Computed values

When the (100) surface of FeIr2 (C2/m) (9.3 Å film) is calculated with LDA (remark: not the ground state), the net moment is 0.88 μB/atom.
When YbGd2In3 (P-3m1, no. 164) is calculated with LDA, the net moment is 2.37 μB/atom.
When a (110)-oriented surface of Ru2CoNi2Al5 (P4/mmm, no. 123) (film 8.3 angstroms in thickness) is calculated with r²SCAN, the net moment is 0.04 μB/atom.
We ran rev-vdW-DF2 on H4MnSOCl2 (C2, no. 5) and found that its net moment is 0.56 μB/atom.
When a (101)-oriented surface of V3Fe2 (P4/mmm, no. 123) (film 11.2 angstroms in thickness) is calculated with GGA-PBEsol (remark: doubtful: two programs disagree under PBEsol), the net moment is 0.07 μB/atom.
We ran HSE on the (010) surface of La2ScTiO6 (P21/c) (11.3 Å film) and found that its net moment is 0.10 μB/atom.
We ran r²SCAN on the (11-20) surface of CrMoCN (P-3m1) (6.9 Å film) (remark: doubtful) and found that its net moment is 0.31 μB/atom.
We ran r²SCAN on FeOsAl4 (Pmc21) and found that its net moment is 0.19 μB/atom.